Calculated properties

Within DFT (r2SCAN), In_Hf defect near the interface between amorphous HfO2 and the amorphous In2O3 beneath it (0.4 Å into the amorphous HfO2 from interface 1, at a site bonded to 6 O, Fermi level at the VBM of amorphous In2O3, against tetragonal In and hcp Hf) (remark: one site in one model; not checked against measurements) is found to have a formation energy (charge +1) of 6.35 eV and a formation energy (charge 0) of 7.13 eV.

missing oxygen atom in amorphous In-Y oxide with an In-to-Y atomic ratio of 5:1 (mean over sites, Fermi level at the conduction band minimum, against ½O2) was studied in HSE06 (relaxed in HSE06) (remark: a learned potential made the glass; not checked against measurements), where its formation energy (charge +2) equals 2.90 eV.

Within RPBE//rev-vdW-DF2, Ir(CO)* on Al/Ir-terminated IrAl(110) precovered with 6.8 Al(CH3)/nm² (1.02 nm² cell) (remark: the same calculation in rev-vdW-DF2 missed its lab check on clean surfaces) is found to have a formation energy (against Ir(s), CH4(g), H2O(g) and H2(g)) of 0.38 eV and a change in adsorption energy from the clean surface (positive if weaker) of -1.81 eV.

Pt on Si's site near the interface of pseudomorphic Si0.75Ge0.25 on Si(001) (2.1 Å into the Si0.75Ge0.25 from interface 1, at a site bonded to 4 Si, Fermi level at the VBM of Si0.75Ge0.25, against fcc Pt and Si) was studied in hybrid DFT (HSE06) (remark: one site in one model; a hybrid's energy for a metal is a doubtful reference; not checked against measurements), where its formation energy (charge +2) equals 0.48 eV, its formation energy (charge +1) equals 0.29 eV, its formation energy (charge 0) equals 0.29 eV, its formation energy (charge -1) equals 0.94 eV and its formation energy (charge -2) equals 1.90 eV.

Within hybrid DFT (HSE06), In_i point defect near the interface of a-HfO2 on a-In3GaZn2O8 (2.3 Å into the amorphous In3GaZn2O8 from interface 1, bonded to 5 O at charge +3, bonded to 1 In + 4 O at charge +1, Fermi level at the VBM of amorphous In3GaZn2O8, against tetragonal In) (remark: one site in one model; includes a wider rearrangement of the stack; a hybrid's energy for a metal is a doubtful reference; not checked against measurements) is found to have a formation energy (charge +3) of -5.73 eV and a formation energy (charge +1) of -1.06 eV.

Within hybrid DFT (HSE06), Cl_O in amorphous In-Ga-Zn-O (In:Ga:Zn = 5:1:6) (at an O site originally bonded to Ga at 1.87 Å, Zn at 2.02 Å, Zn at 2.10 Å, Zn at 2.14 Å, Fermi level at the conduction band minimum, against ½Cl2 and ½O2) (remark: a learned potential made the glass; not checked against measurements; one site in one model; may include the glass's own relaxation; includes a lasting rearrangement of the glass) is found to have a formation energy (charge +1) of 0.64 eV.

Within RPBE//rev-vdW-DF2, MoF adsorbed on Si-terminated Mo3Si(110) with 14.8 × 10¹⁴ atoms/cm² of predeposited Si (1.35 nm² cell) (remark: the same calculation in rev-vdW-DF2 missed its lab check on clean surfaces; the surface itself rearranges; the layer has a lower arrangement that the search missed) is found to have a formation energy (against Mo(s), HF(g) and H2(g)) of -0.80 eV and a change in adsorption energy from the clean surface (positive if weaker) of -0.38 eV.

Ru(cyclo[CCHCHCHCH]) adsorbed on Ru/Si-terminated CsCl-type RuSi(110) precovered with 14.4 Si per nm² (0.97 nm² cell) was studied in r2SCAN+rVV10//rev-vdW-DF2 (remark: the same calculation in rev-vdW-DF2 missed its lab check on clean surfaces; the surface itself rearranges; the layer rearranges into a higher form than its reference, and a lower one may exist; an adsorbed state may be short-lived), where its formation energy (against Ru(s), CH4(g) and H2(g)) equals 5.77 eV and its change in adsorption energy from the clean surface (positive if weaker) equals -1.12 eV.